| crystal | case | method | remark | out-of-plane strain ε33 at the film's midplane (reference: bulk at the same in-plane lattice) [%] | average out-of-plane polar cation–anion displacement in the bulk [Å] |
|---|---|---|---|---|---|
| a shorted capacitor of tetragonal (P4mm) PbTiO3 (001) on SrO-ended SrRuO3(001) and under Ir(001) | 17 cation planes thick, ending in TiO2, cubic perovskite SrRuO3 and fcc Ir strained to fit the film, abrupt single-domain model, polarized away from the top interface, reached by spontaneous reversal from the opposite polarity | r2SCAN+rVV10 | not checked against measurements | -1.9 | 0.41 |